{"compound": "hexagonal gallium mononitride", "system": "point defect Mn_Ga, charge state -1, 5 unpaired electrons", "method": "DFT (r2SCAN)", "Mn self-force constant along the softest principal axis [eV/Å²]": 11.9, "middle eigenvalue of the on-site force-constant matrix of Mn [eV/Å²]": 11.9, "on-site force constant of Mn along the stiffest direction [eV/Å²]": 12.0}
{"compound": "zinc blende Ge0.5Si0.5", "system": "point defect Mn_Si, neutral defect with 3 unpaired electrons, host modeled as ordered", "method": "hybrid DFT (HSE06)", "remark": "rough, as its electronic state depends on the k-points", "Mn self-force constant along the softest principal axis [eV/Å²]": 7.0, "middle eigenvalue of the on-site force-constant matrix of Mn [eV/Å²]": 7.0, "on-site force constant of Mn along the stiffest direction [eV/Å²]": 10.2}
{"compound": "wurtzite aluminium nitride", "space_group": "P63mc", "system": "point defect Mn_Al, neutral charge state, spin magnetic moment 4 μB", "method": "hybrid DFT (HSE06)", "Mn self-force constant along the softest principal axis [eV/Å²]": 15.2, "middle eigenvalue of the on-site force-constant matrix of Mn [eV/Å²]": 15.2, "on-site force constant of Mn along the stiffest direction [eV/Å²]": 19.5}
{"compound": "zinc blende carborundum", "system": "point defect Mn_Si, charge state +1, 2 unpaired electrons", "method": "DFT (PBEsol)", "remark": "from a small supercell, whose images affect the defect strongly", "diagonal element of the isotropic on-site force-constant matrix of Mn [eV/Å²]": 22.2}
{"compound": "carbon", "space_group": "Fd-3m", "system": "point defect Mn_i, defect charge of +1", "method": "DFT (r2SCAN)", "remark": "rough, as a distortion around the defect is nearly unstable", "Mn self-force constant along the softest principal axis [eV/Å²]": 57.7, "middle eigenvalue of the on-site force-constant matrix of Mn [eV/Å²]": 62.0, "on-site force constant of Mn along the stiffest direction [eV/Å²]": 62.0}
{"compound": "alpha-Al2O3", "space_group": "R-3c", "system": "Mn on Al's site, charge -1, 5 unpaired electrons", "method": "DFT (PBEsol)", "Mn self-force constant along the softest principal axis [eV/Å²]": 10.0, "middle eigenvalue of the on-site force-constant matrix of Mn [eV/Å²]": 17.0, "on-site force constant of Mn along the stiffest direction [eV/Å²]": 17.0}
{"compound": "diamond cubic elemental silicon", "system": "point defect Mn_Si, neutral charge state, spin magnetic moment 3 μB", "method": "hybrid DFT (HSE06)", "remark": "rough, as its electronic state depends on the k-points", "Mn self-force constant along the softest principal axis [eV/Å²]": 6.7, "middle eigenvalue of the on-site force-constant matrix of Mn [eV/Å²]": 6.8, "on-site force constant of Mn along the stiffest direction [eV/Å²]": 10.8}